First-principles data

Ba on Ag's site in BaAgP3O9 (P212121) was studied in r2SCAN with HSE06 band edges, where its transition level below conduction band (+1/-1) equals 1.71 eV.
Mo on V's site in brannerite-type CdV2O6 (C2/m) was studied in DD-RSH-CAM (remark: further charges may be stable), where its transition level below conduction band (+1/0) equals 1.84 eV.
Interstitial Bi in Bi2Si3O9 (P63/m) was studied in r2SCAN with HSE06 band edges (remark: further charges may be stable), where its transition level below conduction band (-1/-2) equals 0.35 eV.
Within DD-RSH-CAM, the point defect Sb_Ge in TiGeO4 (P2_1/c) (remark: further charges may be stable) is found to have a transition level below conduction band (+1/0) of 0.77 eV.
Ti on Sr's site in tetragonal SrTiO3 (I4/mcm) was studied in r2SCAN with HSE06 band edges (remark: further charges may be stable; By its imaginary polar vibration the perfect crystal would distort at 0 K, and these numbers are for the undistorted form), where its transition level below conduction band (+2/+1) equals 0.57 eV.
The point defect W_Sb in BiSb3O9 (P2_1/m) (2a (0, 0, 0)) was studied in DD-RSH-CAM, where its transition level below conduction band (+1/0) equals 0.80 eV, its transition level above valence band (0/-1) equals 4.54 eV and its transition level below conduction band (0/-1) equals 0.22 eV.
The point defect Nb_Ti in ScTiSbO6 (P-31c) was studied in r2SCAN with HSE06 band edges, where its transition level below conduction band (+1/0) equals 0.62 eV.
The point defect v_O in NbVO5 (Pnma) (4a (0, 0, 0)) was studied in r2SCAN with HSE06 band edges (remark: further charges may be stable; The perfect crystal gains by a distortion that a defect or a carrier set off in another calculation, so it is probably unstable at 0 K, and these numbers are for the undistorted form), where its transition level below conduction band (+2/+1) equals 0.15 eV.